First-principles data

At the DFT (r2SCAN) level, Mg2Ti3C2O3 [R-3m] shows a ΔHf of -2.17 eV/atom.